Q: What does r2SCAN+rVV10 give for an F atom (in F6Mo; bonded to Mo; one of 3 alike) of reacted MoF6 (turned into F6MoO (with O from the slab, on Zn)) on wurtzite ZnO(10$\bar{1}$0) hydroxylated to 3.0 terminal and 3.0 bridging OH plus 3.0 adsorbed H$_2$O per nm² (adsorbed at an areal density of 0.75/nm²) (remark: other products may be lower)?
A: The bond length F-Mo is 1.87 Å and the height above the adsorbate-free surface's top heavy atom is 1.9 Å.